- Fe3Mn in Cmmm: PET-OMat-S (machine-learned potential) energy of formation 0.03 eV/atom
- RhLaSi3 in I4mm: optB88-vdW (remark: doubtful: it includes the strain energy of another functional's geometry) energy of formation -0.70 eV/atom
- Mg2Li4SiGeO8 in Pm: vdW-DF energy of formation -2.59 eV/atom
- PdAgLiH2 in Cmcm: PBEsol (remark: doubtful: it includes the strain energy of another functional's geometry) energy of formation -0.20 eV/atom